DFT results

Task: estimate the r2SCAN meta-GGA result for Ga3PdLa2 (P63/mmc).
Answer: ρλ along the worst axis 26.3 ×10⁻¹⁶ Ω m²

Task: estimate the r2SCAN shifted to the HSE06 gap result for BiPrRa2O6 (R-3).
Answer: n_o(589 nm) 2.11 and refractive index n_c at 589 nm 2.10

Q: What does r2SCAN meta-GGA give for YbIn2S4 (Cccm)?
A: The bulk elastic modulus is 43 GPa.

Task: estimate the r2SCAN+U shifted to the HSE06 gap result for Mn2BO3F (Pnma).
Answer: n_∞ 1.72, optical permittivity ε_opt 2.96, real part of the complex refractive index at 589 nm 1.74, birefringence in the long-wavelength limit 0.041, birefringence Δn at 589 nm 0.043 and Abbe's number 49

Task: estimate the r2SCAN meta-GGA result for Ca2Ba (Fd-3m).
Answer: density of states at the Fermi level 0.95 per eV per atom

Task: estimate the r2SCAN meta-GGA result for Pu2NiBaN4 (Cmcm).
Answer: saturation magnetization 0.58 T and spin polarization ratio at the Fermi level 100 %

Task: estimate the r2SCAN meta-GGA result for Be13Th (Fm-3c).
Answer: Th 6d partial density of states at the Fermi level per eV per Th atom 0.51 and Th 5f partial density of states at the Fermi level per eV per Th atom 0.14

Task: estimate the r2SCAN meta-GGA result for GaPdMg (P-6m2).
Answer: abs(C_Q) for Pd 25.4 MHz, highest nuclear quadrupole resonance frequency of palladium 7.63 MHz, Ga-site V_zz 13.0 ×10²¹ V/m², η of the EFG at Ga 0.00, abs(C_Q) for Ga 53.7 MHz and highest nuclear quadrupole resonance frequency of gallium 26.9 MHz

Task: estimate the r2SCAN meta-GGA result for PdCo2Zr5 (I4/mcm).
Answer: n(Zr 4d) per atom summed over filled states 3.1, mean energy of the filled zirconium 4d states measured from the Fermi level -2.00 eV, n(Co 3d) per atom summed over filled states 7.9, mean energy of the filled cobalt 3d states measured from the Fermi level -2.05 eV, n(Pd 4d) per atom summed over filled states 9.2 and mean energy of the filled palladium 4d states measured from the Fermi level -3.79 eV

Q: What does r2SCAN+rVV10 give for Nd2CeCs3S6 (C2/m)?
A: The net magnetisation (Nd-4f moments not included) is 1 μB per formula unit and the μ_0M excluding Nd 4f moments is 0.031 T.

Task: estimate the r2SCAN+rVV10 result for TiPu2Tl2S6 (C2/m).
Answer: hole mass along the a-axis 0.32 m₀, m_h* along b 1.3 m₀ and hole effective mass m_h* normal to the (001) plane 34 m₀

Q: What does r2SCAN + SOC give for Sr2AsH (P21/c)?
A: The hole-band spin splitting is 0.00 meV, the VB spin-splitting coefficient α is 0.00 eV Å, the magnitude of the conduction-band spin splitting is 0.00 meV and the SOC-induced spin-splitting parameter α (conduction band) is 0.00 eV Å.